Calculated properties

Crystal  Space group  Case  Functional  Remark  Result
zinc-blende GaAs  F-43m  Hf on Ga's site, neutral, 1 unpaired electron  r2SCAN + T-matrix and Boltzmann transport  this method missed its lab check; leaves out scattering by the defect's spin or reorientation; the force constants are rough; sensitive to a small gap between the defect's levels  lattice thermal conductivity (LTC) with 1 × 10^17 defects/cm^3 at T = 300 K 42.5 W/m·K; lattice thermal conductivity (LTC) with 1 × 10^18 defects/cm^3 at T = 300 K 41.5 W/m·K; κL at 300 K with 1 × 10¹⁹ defects/cm³ 35.6 W/m·K; lattice thermal conductivity at 300 K for a defect concentration of 1 × 10²⁰ cm⁻³ 21.4 W/m·K; lattice part of the thermal conductivity at 300 K with 1 × 10²¹ defects per cm³ 8.26 W/m·K
gaseous AlMe(CF3)  -  name: methyl(trifluoromethyl)aluminium  binary-encounter-Bethe (BEB) theory on G0W0 levels//ωB97X-D3(BJ)  not checked against measurements  total electron-impact ionization cross section at 70 eV 11.0 Å²; total electron-impact ionization cross section at 100 eV 11.1 Å²; total electron-impact ionization cross section at 200 eV 9.38 Å²; total electron-impact ionization cross section at 500 eV 5.83 Å²; total electron-impact ionization cross section at 1000 eV 3.62 Å²
hexagonal La2O3  P-3m1  Sn on La's site, charge -2, spin 1/2, about C1 symmetry, nucleus: Sn with 3 O at 2.27 to 2.31 Å, part of the defect and with the most spin  PBEsol on HSE06 geometries  this charge is never the stable one; the isotropic part lacks core polarization  isotropic ¹¹⁹Sn hyperfine coupling constant A_iso 486 MHz; anisotropic part (A∥ − a)/2 of the ¹¹⁹Sn hyperfine interaction -346 MHz
AlH(CH3)2 adsorbed on Al-terminated θ-CuAl2(001) precovered with 2.2 hfac per nm²  -  1.83 nm² cell, hfac: hexafluoroacetylacetonate  rev-vdW-DF2  the layer rearranges into a lower form than its reference; the search may have missed a lower arrangement of the layer  work-function difference between the surface with and without the adsorbate -0.13 eV; maximum harmonic vibrational wavenumber of the adsorbate 3040 cm⁻¹
4H-carborundum  -  germanium on the silicon site next to a carbon vacancy, 4H, q = 0, sites: C (4 Si at 1.89 Å) and Si (4 C at 1.89–1.90 Å)  r²SCAN  such values missed their lab check  initial-state C 1s core-level binding energy shift relative to the pristine crystal, averaged over 2 atoms at 2.5 Å from the defect center (lower value of 2 inequivalent site types at that distance) -0.03 eV; initial-state C 1s core-level shift (CLS, binding-energy scale) from pristine bulk for one atom in the shell 2.5 Å from the defect center, higher in value of the shell's 2 site classes 0.45 eV; initial-state contribution to the C 1s XPS binding-energy shift from the pristine crystal, averaged over 2 atoms 3.1 Å from the defect centre 0.44 eV; C 1s XPS binding energy shift from the pristine host (initial-state approximation, one atom 3.6 Å away from the defect center) 0.49 eV; initial-state contribution to the C 1s XPS binding-energy shift from the pristine crystal, averaged over 2 atoms 3.9 Å from the defect centre -0.04 eV
NbSi₂(10-12) slab with one Pd atom substituted at the Nb site 0.7 Å below its Si-terminated surface  -  -  rev-vdW-DF2  this method missed its lab check on pure metals  substitutional formation energy E_form (Pd supplied by solid palladium, Nb removed to solid niobium) 0.31 eV; energy of segregation from the corresponding site 4.1 Å deep to this site (negative if favorable) -1.43 eV
bixbyite dysprosium(III) oxide  -  calcium on the dysprosium site, 8a site, CN = 6 (O), d_avg = 2.28 Å  HSE  not checked against measurements  highest stable charge state 1 e
AlN (10-10) face with all top aluminum sites singly occupied by OH and all top nitrogen sites singly occupied by hydrogen  -  In atom (in C2H6In; bonded to 2 C, and to 2 O of the surface) of the adsorbed product of the step O-H* + InMe3 → O-InMe2* + CH4, adsorbed at an areal density of 1.08/nm²  r2SCAN on r2SCAN+rVV10 geometries  the surface is metastable, as it has a lower form; the product may have lower forms  ground-state partial charge on In from Bader analysis 1.43 e; Q_Bader of In (final state, incl. core-hole charge) 1.84 e; adsorbate's uptake of Bader electrons in response to core ionisation (overstates the charge transfer) 0.20
monoclinic hafnium dioxide  -  barium on the hafnium site next to tantalum on the hafnium site, net charge -1 e  r²SCAN  such values missed their lab check  O 1s XPS binding energy shift from the pristine host (initial-state approximation, one atom 1.3 Å away from the defect center) -0.15 eV; O 1s XPS binding energy shift from the pristine host (initial-state approximation, one atom 1.5 Å away from the defect center) 0.02 eV; O 1s XPS binding energy shift from the pristine host (initial-state approximation, one atom 2.4 Å away from the defect center) 0.30 eV; O 1s XPS binding energy shift from the pristine host (initial-state approximation, one atom 2.6 Å away from the defect center) -0.12 eV; O 1s XPS binding energy shift from the pristine host (initial-state approximation, one atom 2.9 Å away from the defect center) -0.91 eV; O 1s XPS binding energy shift from the pristine host (initial-state approximation, one atom 3.0 Å away from the defect center) -0.51 eV
reaction Ru(CH2CHCHCH2)(PhEt)* → Ru(CH2CHCCH2)(PhEt)* + H* on Ru(10-15) precovered with 5.9 CO per nm²  -  1.69 nm² cell, PhEt: ethylbenzene  optB88-vdW//rev-vdW-DF2  the same calculation in rev-vdW-DF2 missed its lab check on clean surfaces' barriers; an adsorbed state may be short-lived  activation energy (Ea) relative to the adsorbed reactant state 0.74 eV
amorphous HfO₂ on an amorphous In₂O₃ substrate  -  In atom (bonded to 5 O at 2.17 to 2.27 Å and 1 N at 2.20 Å; bonded to the added N; 2.1 Å into the amorphous In2O3 from the interface) at an O vacancy with added N (charge -1; at the interface) in a stack  PBEsol ΔSCF on HSE06 geometries  atoms' shifts narrowly missed their lab check; one small model of the interface  core-level shift (CLS) of In 3d from its mean binding energy inside the pristine (defect-free) amorphous In₂O₃ -0.86 eV; In 3d binding energy shift due to initial-state effects, relative to the line averaged over the interior of the amorphous In₂O₃ before the defect is introduced -0.79 eV; final-state contribution to the In 3d core-level shift relative to the mean line inside defect-free amorphous In₂O₃ -0.07 eV
gas-phase protolysis Sc(Me-amd)Cp2 + N2H4 → Sc(Me-amd)(NH2NH)Cp + CpH  -  Me-amd: N,N'-dimethylacetamidinate  transition-state theory with Eckart tunneling on ωB97M-V//ωB97X-D3(BJ)  this method missed its lab check on rates  log₁₀ of the rate coefficient in cm³ molecule⁻¹ s⁻¹ at 100 °C in the high-pressure limit -28.9; log₁₀ of the rate coefficient in cm³ molecule⁻¹ s⁻¹ at 200 °C in the high-pressure limit -26.1; log₁₀ of the rate coefficient in cm³ molecule⁻¹ s⁻¹ at 300 °C in the high-pressure limit -24.2; log₁₀ of the rate coefficient in cm³ molecule⁻¹ s⁻¹ at 400 °C in the high-pressure limit -22.8
germanium-I  -  substitutional aluminum dopant next to lithium in an interstitial position, at the measured lattice, charge 0, C3v symmetry, local vibrational mode: the 2nd highest of 4, 2-fold degenerate  HSE  -  harmonic mode frequency ω (64-site supercell, Brillouin zone sampled at one point) 368 cm⁻¹
Pt on Zr's site in amorphous Cu50Zr50  -  mean over sites  r²SCAN  not checked against measurements; a learned potential made the glass; only 1 site gave a value  substitution energy relative to bulk Pt and bulk Zr -1.20 eV
the aqueous cleavage of the Si-N bond of SiF3-N(SiH3)2 (a cluster model of silicon nitride) by HF  -  1 further explicit water, etchant at 1 mol/L, associative path  DLPNO-CCSD(T)/CBS//B3LYP-D4 plus ωB97M-V/SMD solvation  this method missed its lab check  Gibbs free energy of the reactant complex relative to the separated reactants at 25 °C 30.7 kJ/mol; Gibbs free energy difference ΔG at 25 °C of transition state 1 (Si-F formation accompanied by H transfer) with respect to the sum of the isolated reactants 47.6 kJ/mol; ΔG(INT1, adduct) at 25 °C relative to separated reactants 39.7 kJ/mol; Gibbs free energy of the second transition state (H transfer) relative to the separated reactants at 25 °C 71.7 kJ/mol; ΔG of the second intermediate vs. separated reactants (adduct, 25 °C) 0.9 kJ/mol; Gibbs energy ΔG of transition state 3 (silicon–oxygen bond formation) at 25 °C with respect to the reactants at infinite separation 14.5 kJ/mol
bare Cu(100)  -  ordered monolayer of the carboxylic acid C7HF5O2 (R-COOH → RCOO* + ½ H2, R = pentafluorophenyl), 2.63 molecules per nm², 1 per cell  rev-vdW-DF2  this kind of calculation missed its lab check; such changes were mostly too negative  work function shift ΔΦ on coating 0.06 eV
alpha-aluminium oxide  R-3c, #167  lanthanum on the aluminum site next to copper in an interstitial position, charge +3, spin 1, about C1 symmetry, nucleus: Al with 6 O at 1.80 to 1.98 Å and 1 Cu at 2.27 Å, 2.27 Å from the atom with the most spin  PBEsol on HSE06 geometries  the isotropic part lacks core polarization  ²⁷Al isotropic hyperfine coupling constant -4.86 MHz; ²⁷Al anisotropic hyperfine constant b (A∥ = a + 2b) 0.64 MHz
gaseous IrCp(CO)(PMe3)  -  name: carbonyl(cyclopentadienyl)(trimethylphosphine)iridium  G0W0@ωB97X-D3(BJ)//ωB97X-D3(BJ)  not checked against measurements  ionisation energy of occupied level 25, counted from the highest, degenerate levels grouped 27.0 eV; ionisation energy of occupied level 26, counted from the highest, degenerate levels grouped 32.7 eV
the gas-phase protolysis Ir(CH3O)F5 + CH3OH → Ir(CH3O)2F4 + HF  -  -  transition-state theory with Eckart tunneling on PW6B95-D3(BJ)//ωB97X-D3(BJ)  the same calculation in ωB97M-V missed its lab check on rates; one step's saddle wasn't found in DFT; strong spin-orbit coupling is left out  log₁₀ of the rate coefficient in cm³ molecule⁻¹ s⁻¹ at 100 °C in the high-pressure limit -23.3; log₁₀ of the rate coefficient in cm³ molecule⁻¹ s⁻¹ at 200 °C in the high-pressure limit -21.2; log₁₀ of the rate coefficient in cm³ molecule⁻¹ s⁻¹ at 300 °C in the high-pressure limit -19.8; log₁₀ of the rate coefficient in cm³ molecule⁻¹ s⁻¹ at 400 °C in the high-pressure limit -18.7
reaction Ni(iPr-dad)2* → Ni(CH3CH(CH3)NCHCHNC(CH3)CH3)(iPr-dad)* + H* on Ni/Si-terminated NiSi(111) precovered with 0.6 iPr-dad per nm²  -  1.54 nm² cell, iPr-dad: 1,4-diisopropyl-1,4-diazabutadiene  harmonic transition-state theory on r2SCAN+rVV10//rev-vdW-DF2  the same calculation in rev-vdW-DF2 missed its lab check on clean surfaces' barriers; the layer rearranges into a higher form than its reference, and a lower one may exist; may be too fast, as any rise to the separated fragments isn't counted  lg(k_fwd/s⁻¹) at 200 °C 4.4; lg(k_fwd/s⁻¹) at 300 °C 6.1; lg(k_fwd/s⁻¹) at 400 °C 7.4
SiH₂I₂(ads) → SiH₂I(ads) + I(ads) on Si-terminated Mo₃Si(110) at an I precoverage of 5.9 nm⁻²  -  A = 1.35 nm²  optB88-vdW//rev-vdW-DF2  the same calculation in rev-vdW-DF2 missed its lab check on clean surfaces' barriers; any barrier to entering the layer is left out; only an estimate, as no saddle converged  transition-state energy referenced to the vapour-phase reactant 1.26 eV
alpha-AlF₃ (01-12), 5-fold coordinated site  -  ligand transfer F* + SiCl(CH3)3 → Cl* + SiF(CH3)3, which hands Cl to a top Al atom (originally bonded to 5 F), cell area 1.92 nm²  RPBE//r2SCAN+rVV10  r2SCAN+rVV10 missed its lab check on barriers  activation barrier relative to the adsorbed state 0.82 eV; energy of the transition state relative to the isolated reactants 0.78 eV; backward barrier from the adsorbed product state 0.56 eV
cubic indium sesquioxide  -  nitrogen on the oxygen site next to an indium vacancy, 6-fold O-coordinated In site, mean distance 2.19 Å, total magnetic moment 1 μB for q = +1 and 2 μB for q = 0, metastable configuration for q = +1  HSE  one charge is never the lowest (negative U)  configuration coordinate displacement ΔQ for the +1/0 transition 4.25 amu^½ Å; largest atomic displacement between the +1 and 0 charge states 0.53 angstrom
a-Si₃N₄ with coverages of 4.3 nm⁻² for F and 4.3 nm⁻² for NH  -  etch step (*N)SiF3 + CHF3(g) → *N(CHF2) + SiF4(g) (CHF3 breaking the last Si-N back bond; once the site has reacted with 2 HF), initial coordination shell of the reacting Si: 3 F at 1.57, 1.58 and 1.58 Å plus 1 N at 1.67 Å, scissile bond 1.67 Å, supercell area 1.16 nm²  transition-state theory on r2SCAN+rVV10  this method missed its lab check on barriers; its edge-sharing tetrahedra may be unusually reactive; one patch of a glass that a learned potential made; one site of one small amorphous model; the surface is metastable, as it has a lower form  log₁₀ of the barrier-crossing rate (s⁻¹ per free site) from the gas phase at 25 °C and 1 Torr -38.7; log₁₀ of the barrier-crossing rate (s⁻¹ per free site) from the gas phase at 250 °C and 1 Torr -21.8; log₁₀ of the barrier-crossing rate (s⁻¹ per free site) from the gas phase at 600 °C and 1 Torr -12.6; log base 10 of the per-second reaction rate constant of the adsorbed species at 25 °C -34.6; log base 10 of the per-second reaction rate constant of the adsorbed species at 250 °C -15.1; log base 10 of the per-second reaction rate constant of the adsorbed species at 600 °C -4.7